Calculated properties

Within r2SCAN on r2SCAN+rVV10 geometries, an N atom (in NH2; bonded to 2 H, and to Ge of the surface) of the adsorbed product of the step NH3 → NH2* + H* (NH3 dissociates at a bond to H) on bare Ge(100) slab with p(2×2) dimer buckling (surface concentration Γ = 0.78 nm⁻²) (remark: the product may have lower forms) is found to have a N Bader charge (ground state) of -1.30 e, a Bader charge of N with the core hole (hole charge included) of -1.28 e and an adsorbate Bader electron gain in the core-hole state (overstates charge transfer) of 0.39. Within transition-state theory with Eckart tunneling on r2SCAN-D4//ωB97X-D3(BJ), the gas-phase abstraction reaction of Zn(C2H5)2 with CH3 to give Zn(C2H4)(C2H5) and CH4 is found to have a log10 rate constant (cm3 molecule-1 s-1, 100 °C, high-P limit) of -15.7, a log10 rate constant (cm3 molecule-1 s-1, 200 °C, high-P limit) of -15.2, a log10 rate constant (cm3 molecule-1 s-1, 300 °C, high-P limit) of -14.8 and a log10 rate constant (cm3 molecule-1 s-1, 400 °C, high-P limit) of -14.5. Within ωB97M-V/SMD//B3LYP-D4, aqueous-phase Si–N bond scission by F⁻/NH4⁺ in the SiN_x model cluster Si(OH)2F-NHSiH3 (associative mechanism, 3 additional explicit waters, preformed etchant complex at 1 mol/L) (remark: this method missed its lab check; ωB97M-V's Si-N barriers are far below those from measured etch rates) is found to have a gas-phase electronic contribution to the activation free energy at 25 °C of -78.8 kJ/mol, a continuum solvation contribution to the Gibbs energy of activation at 25 °C of 44.9 kJ/mol, a zero-point energy contribution to the Gibbs free energy of activation at 25 °C of 3.8 kJ/mol, a thermal enthalpy term in the activation free energy at 25 °C of -2.5 kJ/mol and an activation entropy term −TΔS‡ at 25 °C of 59.1 kJ/mol. Within DD-PBE0 on HSE06 geometries, Mo on Ga's site in wurtzite GaN in P63mc (charge +1, spin 1, about C3v symmetry, nucleus: Mo with 4 N at 1.97 to 2.02 Å, part of the defect and with the most spin) (remark: not checked against measurements) is found to have a ⁹⁵Mo nuclear quadrupole coupling constant of -0.50 MHz. Within HSE06 on r2SCAN geometries, an O atom (bonded to 1 Ga and 3 Zn; 2.72 Å from the defect) at an O vacancy holding two H (charge 0; as two H on metals; the missing O was bonded to 2 Ga and 1 Zn; nearest metals Ga at 1.7 Å, Ga at 2.0 Å, Zn at 2.4 Å, Zn at 3.0 Å and Zn at 3.3 Å) in a-GaZnO (Ga:Zn = 1:1) (remark: such values missed their lab check; a learned potential made the glass) is found to have a ¹⁷O C_Q of 2.53 MHz. Within optB88-vdW//rev-vdW-DF2, C-covered Rh(100) surface (atomic C adlayer) (in-plane cell area 1.16 nm²) is found to have a mean energy of formation per adsorbate from CH4(g) and H2(g) at 12.0 per nm² of 1.37 eV. Within G0W0@ωB97X-D3(BJ)//ωB97X-D3(BJ), gaseous ReO3Me (name: methyltrioxorhenium) (remark: not checked against measurements) is found to have a binding energy of the occupied level numbered 7 from the HOMO, degenerate sets counted once of 16.0 eV, a binding energy of the occupied level numbered 8 from the HOMO, degenerate sets counted once of 23.6 eV, a binding energy of the occupied level numbered 9 from the HOMO, degenerate sets counted once of 29.2 eV and a binding energy of the occupied level numbered 10 from the HOMO, degenerate sets counted once of 29.9 eV. The aluminum–aluminum complex (Al_Si–Al_Si) in hafnon (hafnium orthosilicate) (defect charge 0, C1 point symmetry) was studied in RPBE at r2SCAN's lattice, where its mean separation of the defect's aluminum atom from 3 neighbouring oxygen atoms equals 1.705 Å and its length of the defect's O-O bond equals 1.495 Å. An O atom (bonded to 2 In, 1 Ga and 1 Zn; 3.47 Å from the defect) at an O vacancy with one H 2.7 Å away (charge -1; as H on metal; the missing O was bonded to 2 In and 1 Zn; the metals nearest to the vacant site are Zn at 1.7 Å, In at 1.7 Å, In at 2.3 Å, Zn at 3.2 Å and In at 3.3 Å) in reduced-density amorphous InGaZnO4 (ρ = 5.53 g cm⁻³) was studied in r2SCAN (remark: not checked against measurements; a learned potential made the glass; metals trap two of the electrons, and in HSE06 such forms are almost never as stable as charge +1; without the cell's charged background, about 0.2 eV higher per unit of positive charge; with the core hole its sign may differ), where its initial-state O 1s core-level binding energy shift relative to the O average in the defect-free film equals 0.30 eV and its initial-state O 1s core-level shift (CLS) from the same atom's binding energy in the pristine structure equals -0.34 eV. Within rev-vdW-DF2, the reaction HfCp2Cl2* → HfCpCl2* + (Cp)* on Hf/N-terminated HfN(100) (remark: this method puts whole depositions too far uphill) is found to have a reaction energy with each species adsorbed separately of -1.51 eV. The ligand transfer F* + GaCl3 → Cl* + GaFCl2, which hands Cl to a top Al atom (originally bonded to 3 O and 3 F) on fluorinated α-phase Al2O3(0001) with 15.3 F per square nanometre (surface area of 1.37 nm² per cell) was studied in HSE06-D3(BJ)//r2SCAN+rVV10 (remark: not checked against measurements), where its pre-reaction adsorption energy, negative for a bound state equals -0.51 eV and its reaction energy ΔE = E(separated products) − E(separated reactants), lowest-energy surface structure found equals 1.38 eV. Within r2SCAN, an O atom (bonded to 3 In; to 3 In and 1 Zn without the defect; 2.62 Å from the defect) at an O vacancy (charge 0; the missing O was bonded to 4 In; nearest metals In at 1.4 Å, In at 2.0 Å, In at 2.4 Å, In at 2.8 Å and Zn at 3.7 Å) in a-InZnO (In:Zn = 2:1) (remark: such values missed their lab check; a learned potential made the glass) is found to have a ¹⁷O C_Q of 4.46 MHz and an asymmetry parameter of the nuclear quadrupole interaction of 0.40. the reaction 3 NiSi(s) + Ni(PF3)4(g) → 2/3 Ni5P4(s) + 2/3 NiP2(s) + 3 SiF4(g) was studied in r2SCAN+rVV10//rev-vdW-DF2 (remark: this method missed its lab check, putting depositions too far uphill), where its reaction free energy at 200 °C with each gas at 1 bar equals -10.70 eV, its reaction free energy at 300 °C with each gas at 1 bar equals -10.94 eV and its reaction free energy at 400 °C with each gas at 1 bar equals -11.18 eV. the aqueous-phase conversion of [Ce(H2O)8]³⁺ to [Ce(C2H4NO2)(H2O)6]²⁺ by uptake of C2H4NO2⁻ and loss of 2 H2O (ligand, in any protonation state: acetohydroxamate) was studied in r2SCAN-D4/SMD//B3LYP-D4 with no outer waters (remark: the same calculation in ωB97M-V/SMD missed its lab check; the method's mean absolute error on like measurements is 10.1 log units; Ce's f orbital was held fixed, which can move it by several kJ/mol), where its log10 of the stability constant at 25 °C equals 16.3. A manganese dopant on an antimony site (Mn_Sb) in stibnite (antimony(III) sulfide) (Wyckoff 4c, CN = 5 (S), d_avg = 2.70 Å) was studied in HSE06 (remark: this charge state isn't settled), where its shortest Mn–S bond length, q = 0 equals 2.40 Å, its off-center displacement of Mn (charge state 0) equals 0.45 Å, its shortest Mn–S bond length, q = -1 equals 2.45 Å, its off-center displacement of Mn (charge state -1) equals 0.35 Å, its shortest Mn–S bond length, q = -3 equals 2.44 Å and its off-center displacement of Mn (charge state -3) equals 0.07 Å. Within rev-vdW-DF2, gaseous ZnBr2 (from the crystalline phase in I41/acd with Z_prim = 16) is found to have a μ of 0.00 D and a lowest ω_harm of 81 cm-1.